First-principles data

We ran transition-state theory on HSE06-D3(BJ)//r2SCAN+rVV10 on the reaction MoOF5* + H2 → MoHOF4* + HF on amorphous Al2O3 with 7.2 OH per nm², carrying the product of MoF6 → MoF5* + F* (with one of the surface's O pulled off it and onto the Mo in the product's settled form, so that the unit has no bond to the surface) (1.11 nm² cell, gas at 10 Pa) (remark: not checked against measurements; one patch of a glass that a learned potential made; the precursor's own reaction is doubtful; the slab has a lower form) and found that its log10 of the net rate per site in s⁻¹, ignoring competing reactions (150 °C) is -17.2, its log10 of the net rate per site in s⁻¹, ignoring competing reactions (250 °C) is -13.4, its log10 of the net rate per site in s⁻¹, ignoring competing reactions (350 °C) is -10.9 and its log10 of the net rate per site in s⁻¹, ignoring competing reactions (450 °C) is -9.1.